Calculated properties

[HSE06] interstitial O atom in the vicinity of the a-Hf0.5Zr0.5O2/a-SiO2 interface, 4.0 Å into amorphous Hf0.5Zr0.5O2 from interface 1, bonded to 3 Hf + 1 O at charge +2 and to 1 Hf + 1 Si at charge -2 (remark: one site in one model; a metastable level; includes a wider rearrangement of the stack; the defect moves or rebonds away from this site; not converged with the cell's size; its depth differs with its charge; this method missed its lab check): transition level above valence band of amorphous Hf0.5Zr0.5O2 (0/-1) = 2.02 eV, transition level below conduction band of amorphous Hf0.5Zr0.5O2 (0/-1) = 3.29 eV, transition level above valence band of amorphous SiO2 (0/-1) = 2.78 eV, transition level below conduction band of amorphous SiO2 (0/-1) = 4.69 eV